DFT results

| formula | symmetry | system | theory | remark | barrier to splitting adsorbed H2 in RPBE [eV] | transition-state energy for splitting H2 in RPBE [eV] |
|---|---|---|---|---|---|---|
| NiYB4 | I4/mmm | (111) facet | RPBE | on (111), next to Ni | 0.26 | 0.20 |